DFT results

DFT (r2SCAN) predicts that Au4YSi2 in Cmmm has a mean Bader basin volume (Y) of 15.3 Å³, a mean Bader basin volume (Au) of 21.1 Å³ and a mean Bader basin volume (Si) of 14.0 Å³. DFT (r2SCAN) gives Ca5Ba2 in R-3m a mean Bader basin volume (Ba) of 44.2 Å³ and a mean Bader basin volume (Ca) of 49.4 Å³. DFT (r2SCAN) predicts that In4AuNiSr2 in Amm2 has a mean Bader basin volume (Sr) of 20.2 Å³, a mean Bader basin volume (Ni) of 19.4 Å³, a mean Bader basin volume (Au) of 28.3 Å³ and a mean Bader basin volume (In) of 27.6 Å³. DFT (r2SCAN) gives RuAcAsH in P4/nmm a mean Bader basin volume (Ac) of 24.5 Å³, a mean Bader basin volume (Ru) of 17.8 Å³, a mean Bader basin volume (As) of 21.7 Å³ and a mean Bader basin volume (H) of 10.3 Å³. DFT (r2SCAN) predicts that Rb3YAs2O8 in P-3m1 has a mean Bader basin volume (Rb) of 25.3 Å³, a mean Bader basin volume (Y) of 12.4 Å³, a mean Bader basin volume (As) of 7.7 Å³ and a mean Bader basin volume (O) of 17.3 Å³. DFT (r2SCAN) predicts that Ti4VS8 in R-3m has a mean Bader basin volume (Ti) of 9.0 Å³, a mean Bader basin volume (V) of 10.5 Å³ and a mean Bader basin volume (S) of 24.0 Å³. DFT (r2SCAN) predicts that DyGa3 in Pm-3m has a mean Bader basin volume (Dy) of 16.3 Å³ and a mean Bader basin volume (Ga) of 19.8 Å³. DFT (r2SCAN) gives Cr2CoSe4 in C2/m a mean Bader basin volume (Co) of 11.4 Å³, a mean Bader basin volume (Cr) of 10.5 Å³ and a mean Bader basin volume (Se) of 25.1 Å³. DFT (r2SCAN) gives Ga4Ru4Ba3 in I-43m a mean Bader basin volume (Ba) of 26.1 Å³, a mean Bader basin volume (Ru) of 21.3 Å³ and a mean Bader basin volume (Ga) of 21.1 Å³. DFT (r2SCAN) gives GaAu2BaGe in I-4m2 a mean Bader basin volume (Ba) of 25.9 Å³, a mean Bader basin volume (Au) of 26.9 Å³, a mean Bader basin volume (Ga) of 17.2 Å³ and a mean Bader basin volume (Ge) of 19.3 Å³. DFT (r2SCAN) gives SnRbF3 in P2_1/c a mean Bader basin volume (Rb) of 25.4 Å³, a mean Bader basin volume (Sn) of 28.1 Å³ and a mean Bader basin volume (F) of 16.3 Å³. DFT (r2SCAN) gives AcKO2 in R-3m a mean Bader basin volume (K) of 20.8 Å³, a mean Bader basin volume (Ac) of 22.9 Å³ and a mean Bader basin volume (O) of 18.5 Å³.